First-principles data

r2SCAN with half a core hole gives an O atom (neighbours In at 2.05 Å (which has 5 O), In at 2.06 Å (5 O), In at 2.16 Å (6 O); 2.6 Å from the defect) at an O vacancy (charge +2; the missing O was bonded to 4 In; nearest metals In at 2.3 Å, In at 2.4 Å, In at 2.5 Å, In at 2.8 Å and In at 3.0 Å) in non-crystalline In-Ga oxide of metal composition In:Ga = 2:1 (broadening of 1 eV, energy axis shifted so the ZnO peak matches experiment) (remark: not checked against measurements; a learned potential made the glass) a cross section at the 1st of 5 maxima in the O K-edge NEXAFS spectrum of 0.95 Mb, an O K-edge absorption cross section at the 2nd of 5 peaks of 1.00 Mb, an O K-edge absorption cross section at the 3rd of 5 peaks of 0.69 Mb, an oxygen K-edge X-ray absorption cross section at peak 4 of 5 of 0.76 Mb and an oxygen K-edge X-ray absorption cross section at peak 5 of 5 of 0.48 Mb.
LAK with a full core hole on r2SCAN geometries predicts that an O atom (neighbours Ga at 1.86 Å (which has 4 O), Ga at 1.91 Å (4 O), Ga at 1.93 Å (4 O)) in amorphous In-Ga-Zn oxide (In:Ga:Zn = 1:3:2) (defect-free, quenched sample 5, 1 eV broadening, energy scale calibrated to ZnO's measured peak) (remark: not checked against measurements; a learned potential made the glass) has a cross section at the 1st of 3 maxima in the O K-edge NEXAFS spectrum of 1.24 Mb, an O K-edge absorption cross section at the 2nd of 3 peaks of 1.05 Mb and an O K-edge absorption cross section at the 3rd of 3 peaks of 0.37 Mb.